Simulation summary

r2SCAN shifted to the HSE06 gap run on apatite-type Sr5V3O12Br finished: n(0) = 1.90, high-frequency dielectric constant = 3.60, refractive index n (λ = 589 nm) = 1.94, optical birefringence (λ → ∞) = 0.005, optical birefringence at 589 nm = 0.005, Abbe number = 31
r2SCAN+rVV10 shifted to the HSE06 gap run on rhombohedral CdInSbTe (space group R3m) finished: n(0) = 3.20, high-frequency dielectric constant = 10.2, refractive index n (λ = 589 nm) = 3.62, optical birefringence (λ → ∞) = 0.105, optical birefringence at 589 nm = 0.188, direct-transition absorption onset at α = 1 × 10⁴ cm⁻¹ = 0.90 eV
r2SCAN+rVV10 shifted to the HSE06 gap run on monoclinic K3Ho2YSe6 (space group C2/m) finished: n(0) = 2.27, high-frequency dielectric constant = 5.15, refractive index n (λ = 589 nm) = 2.41, optical birefringence (λ → ∞) = 0.119, optical birefringence at 589 nm = 0.162, Abbe number = 12
r2SCAN shifted to the HSE06 gap run on cubic LiIn5O8 (space group F-43m) finished: n(0) = 1.95, high-frequency dielectric constant = 3.80, refractive index n (λ = 589 nm) = 2.01, direct-transition absorption onset at α = 1 × 10⁴ cm⁻¹ = 2.71 eV, calculated absorption onset relative to the band gap = 0.24 eV, direct-transition absorption onset at α = 10 × 10⁴ cm⁻¹ = 3.93 eV